Computed values

TASK predicts that As at the Ga site near the cation-terminated In0.5Ga0.5As(001) interface with Al2O3 on top (0.6 Å into the In0.5Ga0.5As from interface 1, the upper cation-terminated (001) face of In0.5Ga0.5As against Al2O3) (remark: one site in one model; one charge is only metastable; the same calculation in HSE06 missed its lab check) has a (+2/0) charge transition level above the VBM of In0.5Ga0.5As of -0.02 eV, a (+1/0) charge transition level above the VBM of In0.5Ga0.5As of -0.37 eV, a (0/-1) charge transition level above the VBM of In0.5Ga0.5As of 1.77 eV, a (0/-2) charge transition level above the VBM of In0.5Ga0.5As of 1.70 eV and a (-1/-2) charge transition level above the VBM of In0.5Ga0.5As of 1.62 eV.